Crystal & Theory & Remark & per-path rate constant for hopping in the lowest-barrier direction at 25 °C [s⁻¹] & per-path rate constant for hopping in the lowest-barrier direction at 100 °C [s⁻¹] & per-path rate constant for hopping in the lowest-barrier direction at 250 °C [s⁻¹] & per-path rate constant for hopping in the lowest-barrier direction at 400 °C [s⁻¹] \\
\hline
Rh adatom on Cu(111) & transition-state theory on PBEsol with r²SCAN+rVV10's prefactor & the same calculation in r2SCAN+rVV10 missed its lab check on barriers; functionals disagree on its spin; only a scale, as the barrier is under 3 kT & 3.7e+11 & 5.3e+11 & 7.8e+11 & 9.8e+11 \\
isolated W adatom on Ru(0001) under 1.5% biaxial tensile strain & transition-state theory on RPBE with r²SCAN+rVV10's prefactor & not checked against measurements & 210 & 22000 & 4.4e+06 & 8.4e+07 \\